Calculated properties

Q: What does r2SCAN+rVV10 on r2SCAN geometries give for the recoil ejection of O from the surface of bare anatase TiO2(101) (kick along the outward normal to the O atom, which has 2 O-Ti bonds to the surface and is outermost, 1.16 nm² cell at 0 K) (remark: not checked against measurements)?
A: The frozen-atom removal energy (to take neutral O far away with every atom frozen) is 8.60 eV.

Q: What does optB88-vdW//rev-vdW-DF2 give for the fragmentation of surface-bound Si3H8 into SiH3SiH2 and SiH3 adsorbates on Si-terminated Mo3Si(110) after preadsorption of 14.8 × 10¹⁴ F atoms/cm² (1.35 nm² cell) (remark: the same calculation in rev-vdW-DF2 missed its lab check on clean surfaces' barriers; the layer has a lower arrangement that the search missed; the surface itself rearranges; counts from the reactant's rearranged layer; the top may be too high, as its layer is in a higher form than the reactant's; may include a further rebuilding of the surface; the barrier may be too low, as DFT didn't follow the whole path; an earlier saddle may be higher)?
A: The energy of the transition state relative to the gas-phase reactant is 2.64 eV.